ZrAuIn (space group P6₃mc, no. 186)
functional: r2SCAN-L
density of states within about 0.2 eV of the Fermi level: 0.306 states/eV per atom